formula  symmetry  system  theory  remark  result
elementary step CH3NH(ad) → CH3(ad) + NH(ad) on TiSi(210) terminated by Si atoms (axis order b < c < a)  -  -  rev-vdW-DF2  -  C-N distance in the transition state (breaking bond) 1.99 Å; magnitude of the transition state's imaginary frequency (rigid slab) 623 cm-1; net Bader charge on the adsorbate in the transition state -1.09 e; zero-point correction to the forward barrier -0.15 eV
reaction Co(tmeda)(CH3)Cl* → Co(tmeda)Cl* + CH3* on Al/Co-terminated CoAl(110)  -  tmeda: tetramethylethylenediamine  rev-vdW-DF2  this method missed its lab check  activation barrier from the adsorbed reactant 0.05 eV
AlSb  F-43m  Na on Al's site  r²SCAN+rVV10  this charge state isn't settled  Bader charge of the Na atom (defect charge 0) 0.81 e
gaseous MnS  -  name: manganese monosulfide  CCSD(T)//ωB97X-D3(BJ)  not checked against measurements  vertical ionization energy 8.16 eV; adiabatic ionization energy 8.08 eV; vertical electron affinity 1.75 eV
O vacancy decorated with NH near the interface of amorphous HfO2 on amorphous In2O3  -  1.0 angstroms inside the HfO2 (amorphous) from interface 1  TASK  one site in one model; the passivant doesn't stay bonded at the defect; the same calculation in HSE06 missed its lab check  transition level above valence band of amorphous In2O3 (+1/0) 0.58 eV
In_i in amorphous Al2O3  -  in the 0 charge state, mean over the most stable site of each cell  PBEsol on r²SCAN geometries  not checked against measurements; a learned potential made the glass  solution energy (against bulk In) 2.58 eV; solution energy (against a free In atom) -0.14 eV
AlN  -  P replacing Al, defect charge -3, electron spin 1/2, point symmetry ~C1  DD-PBE0 on HSE06 geometries  this charge is never the stable one  net spin on all the Al atoms 0.14 electrons; net spin on all the N atoms 0.34 electrons; net spin on all the P atoms 0.52 electrons
the transition state in the aqueous cleavage of the Si-O bond of Si(OSiH3)3-OSiH3 (a cluster model of SiO2) by water (helped by H3PO4)  -  3 further explicit waters, etchant at 1 mol/L, direct path with no adduct; at this point: Si-O forms, Si-O breaks and 4 H transfers  ωB97M-V/SMD//B3LYP-D4  -  Si-O Wiberg bond order (bond to the leaving group) 0.47; intrinsic atomic orbital charge on the central Si 1.85 e; intrinsic atomic orbital charge on the leaving O -0.96 e; Si-O Wiberg bond order (forming bond) 0.55
an N dangling bond (backed by two Si) near the interface of nitrided SiO2 on Si(001)  -  1.9 Å into the amorphous SiO2 from interface 2, total charge -1, reaction: N-H → bare N + H in a nearby bond  HISS  one path at one site in one model; the products have a lower arrangement; not checked against measurements  energy of the final state relative to the neutral passivated site alone and an electron at the conduction edge of Si 3.58 eV
non-crystalline In-Ga oxide of metal composition In:Ga = 1:1  -  Ga atom (bonded to 4 O; 3.91 Å from the defect) at an O vacancy holding two H (charge +2; as one H on metal and a hydroxyl; the missing O was bonded to 1 In and 2 Ga; nearest metals Ga at 1.8 Å, Ga at 1.9 Å, In at 2.4 Å, Ga at 3.4 Å and In at 3.8 Å)  HSE06 on r²SCAN geometries  such values missed their lab check; a learned potential made the glass  quadrupole coupling C_Q of ⁷¹Ga 25.8 MHz
T-phase (P42/nmc) HfO2 (110) film with 6 layers of metal ions and vacuum on both sides  -  NH3 adsorbed on both surfaces at 1 per 26 Å² each, indexed to lattice parameters 3.6, 3.6 and 5.2 Å  HSE06 on r²SCAN+rVV10 geometries  not checked against measurements; the film left that phase as it relaxed, and what it became depends on the search  excess energy per surface area (mean of both faces, relative to the crystal and free NH3 at 0 K) 0.316 J/m²; energy relative to the bulk monoclinic (P21/c) phase and free NH3 at 0 K 240.2 meV per cation
delta-TaN  -  r2SCAN-relaxed structure  LAK  the lattice has imaginary phonons at 295 K in one or more functionals  product ρλ of resistivity and mean free path (constant mean free path) 4.64 ×10⁻¹⁶ Ω m²
bixbyite In2O3  -  La replacing In, In position of site symmetry C2, charge state 0, defect density 1E20/cm³  HSE06 (partly with r²SCAN force constants) + T-matrix and Boltzmann transport  the same calculation in r2SCAN missed its lab check  lattice thermal conductivity at 300 K (free paths limited by boundaries to 20 nm) 3.53 W/(m K); lattice thermal conductivity at 300 K (free paths limited by boundaries to 100 nm) 5.61 W/(m K); lattice thermal conductivity at 300 K (free paths limited by boundaries to 1000 nm) 9.21 W/(m K)
shorted parallel-plate capacitor made of (0001)-oriented WZ Zn0.67Mg0.33O and (111)-oriented, nitrogen-terminated NbN electrodes  -  interface with P oriented away from the electrode, 8 cation planes in the film, ordered zigzag chains of minority cations, film's in-plane lattice imposed on NaCl-type NbN, abrupt monodomain model  r²SCAN+rVV10  not checked against measurements; an electrode reconstructed  areal density of contacts from the film's Mg to the electrode's Nb 3.7 per nm²; shortest length of contacts from the film's Mg to the electrode's Nb 3.01 Å; mean length of contacts from the film's Mg to the electrode's Nb 3.01 Å
polar Pca2₁ Hf0.5Zr0.5O2 containing Cd on 3.12% of cation sites together with compensating O-site vacancies on 1.56% of O sites  -  zero external stress, one special quasi-random Zr16Hf15CdO63 cell, domain-wall-free switching with interchange of the spacer and polar layers  HSE06 on r²SCAN+rVV10 geometries  not checked against measurements; the band's highest image may be no saddle; may be too low, as this method's own top may lie elsewhere; another path to the same state is lower  switching barrier 51.1 meV per formula unit
layered hexagonal Ga0.75Sc0.25N doped with 8.33 cat% La, held flat  -  fully relaxed, single Ga32Sc12La4N48 SQS  HSE06 on r²SCAN+rVV10 geometries  not checked against measurements  highest filled level relative to the wurtzite phase's (aligned at the anions) 0.50 eV; lowest empty level relative to the wurtzite phase's (aligned at the anions) -0.17 eV
the intermediate in the aqueous cleavage of the In-N bond of InCl2(H2O)-NH2 (a cluster model of InN) by HCl  -  3 further explicit waters, etchant at 1 mol/L, its parts already together, a path on which the metal first binds the new group; at this point: with the bond whole and a new group other than water on the metal  ωB97M-V/SMD//B3LYP-D4  -  In-N Wiberg bond order (bond to the leaving group) 0.33; intrinsic atomic orbital charge on the central In 1.22 e; intrinsic atomic orbital charge on the leaving N -0.81 e
Si  -  C–B complex (C_i–B_Si), charge 0, spin 1/2, about C2v symmetry, nucleus: Si with 4 Si at 2.34 to 2.36 Å, 3.37 Å from the atom with the most spin, mean of 4 alike  PBEsol on HSE06 geometries  the isotropic part lacks core polarization  isotropic ²⁹Si hyperfine coupling a -26.6 MHz; axial ²⁹Si hyperfine coupling b (A∥ = a + 2b) -2.82 MHz
clean C54 TiSi2(001) surface  -  surface Ti atom (bonded to 9 Si, and to N of the adsorbate; 2.1 Å below the adsorbate-free surface's top heavy atom) beside reacted NF3 (split into N (on Si and Ti), F (on Si) and 2 × F (on Ti)), surface concentration Γ = 0.64 nm⁻²  r²SCAN ΔSCF on r²SCAN+rVV10 geometries  its lab check passed, but had no case like this; the thin slab distorts; the surface is metastable, as it has a lower form; its calibration, in a metal, may not carry over; other products may be lower  core-level Ti 2p3/2 binding energy (from the Fermi level, calibrated to one measured line) 453.66 eV
low-density a-InGaZnO4 (ρ = 4.75 g/cm³)  -  O atom (bonded to 1 In, 2 Ga and 1 Zn; to 1 In and 2 Ga without the defect; 2.86 Å from the defect) at interstitial H (charge -1; as H on metal; nearest metals Ga at 1.5 Å, Ga at 3.2 Å and In at 4.0 Å)  r2SCAN meta-GGA  such values missed their lab check; a learned potential made the glass; usually not the lowest form at this charge  quadrupole coupling C_Q of ¹⁷O 1.81 MHz; field-gradient asymmetry η 0.73
L10 TiGa  P4/mmm  r2SCAN structure  HSE06 hybrid DFT  -  ballistic conductance per area (across the (001) plane) 0.582 ×10¹⁵ S/m²; ballistic conductance per area (across the (100) plane) 0.731 ×10¹⁵ S/m²; ballistic conductance per area (across the (110) plane) 0.809 ×10¹⁵ S/m²; ballistic conductance per area (across the (101) plane) 0.718 ×10¹⁵ S/m²; ballistic conductance per area (across the (111) plane) 0.797 ×10¹⁵ S/m²
amorphous In-Ga-Zn oxide (In:Ga:Zn = 3:2:1)  -  O atom (bonded to 2 In, 1 Ga and 1 Zn; to 1 In, 1 Ga and 1 Zn without the defect; 3.93 Å from the defect) at an O vacancy holding one H (charge -1; as H on metal; the missing O was bonded to 2 In and 2 Ga; nearest metals In at 2.0 Å, In at 2.3 Å, Ga at 2.3 Å, Ga at 2.3 Å and In at 2.9 Å)  r2SCAN meta-GGA  such values missed their lab check; a learned potential made the glass; it may ionize in a larger cell; metals trap two of the electrons, and in HSE06 such forms are almost never as stable as charge +1; the sign means little, as η is near 1  quadrupole coupling C_Q of ¹⁷O -2.22 MHz; field-gradient asymmetry η 0.97
amorphous hydrogenated silicon carbide (a-SiC:H) containing 42 at.% hydrogen (Si40C44H60 model)  -  reaction Si-CH3 + H2O → Si-OH + CH4 of one molecule with one Si-CH3 bond, average of 3 typical bonds  rev-vdW-DF2 on r²SCAN+rVV10 geometries  barely checked against measurements; the glass is a bond-switching model; probably about 0.2 eV too low, to judge by coupled cluster on molecules  transition-state energy (relative to the free gas and the empty glass) 2.17 eV; activation barrier (from the molecule's lowest state beside the bond) 2.30 eV
the reaction acac* + CH3CH2OH* → Hacac* + CH3CH2O* on Ir(111)  -  Hacac: acetylacetone (enol), acac: acetylacetonate  harmonic transition-state theory on RPBE//rev-vdW-DF2  the saddle is only one stage's, and another may be higher; DFT didn't follow the whole path  log10 of the forward rate constant in s⁻¹ (200 °C, per site at unit coverages) 7.8; log10 of the forward rate constant in s⁻¹ (300 °C, per site at unit coverages) 8.7; log10 of the forward rate constant in s⁻¹ (400 °C, per site at unit coverages) 9.4